First-principles data

formula & symmetry & case & method & remark & result \\
\hline
MgAg₂GeS₄ & I4̄, tetragonal & - & HSE06 & - & lattice constant a 5.773 Å; c 10.85 Å; crystallographic density Dx 4.051 g/cm³; mean NN distance 2.342 Å; shortest interatomic distance d_min 2.226 Å \\
Sr₂Au & I4/mcm, tetragonal & - & r²SCAN & - & lattice constant a 7.648 Å; c 7.362 Å \\
Mn₂Ge & Fmmm, orthorhombic & - & r²SCAN & - & lattice constant a 5.294 Å; lattice parameter b 5.296 Å; c 13.08 Å; crystallographic density Dx 6.612 g/cm³; mean NN distance 2.561 Å; average distance d_avg from Ge to the 9 nearest atoms 2.621 Å \\
Zr3Fe2Au & - & (101) film, about 9 Å thick (on the ordered crystal's own axes) & PBEsol & - & lattice constant a 3.083 Å; lattice parameter b 10.91 Å; mean NN distance 2.605 Å; out-of-plane distance between the outermost atoms 7.255 Å \\
MgPb₃Sn₂S₆ & P3m1, trigonal & Se_{S} defect (site 6 of 6), 1 out of 18 & r²SCAN & doubtful: the cells may differ in a second way, such as a distortion that only some of them made, so their differences needn't come from the stated change & lattice constant a 4.136 Å; c 20.96 Å; mean distance between the dopant and its 6 nearest neighbours 3.011 Å; atomic volume change ΔΩ/Ω0 5.694 % \\
Fe₅Co₃B₈ & Cm, monoclinic & Mo_{Fe} defect (site 2 of 4), 1 out of 10 & PBEsol & - & lattice constant a 10.63 Å; lattice parameter b 5.948 Å; c 3.974 Å; mean distance between the dopant and its 7 nearest neighbours 2.212 Å; atomic volume change ΔΩ/Ω0 2.776 % \\
fct CoPt & - & Mn_{Pt} defect, 1 out of 16 & r²SCAN & - & lattice constant a 2.670 Å; c 3.734 Å; mean distance between the dopant and its 12 nearest neighbours 2.644 Å; atomic volume change ΔΩ/Ω0 -0.270 % \\
1T-SiTe2 & P-3m1 & - & r2SCAN+D3(BJ) & - & lattice constant a 3.780 Å; c 6.733 Å \\